intermetallic CoIr3 in Pm-3m, No. 221
functional: r²SCAN
remark: doubtful: it includes the strain energy of another functional's geometry
energy of mixing from Ir and Co in the Fm-3m structure: 114.9 meV/atom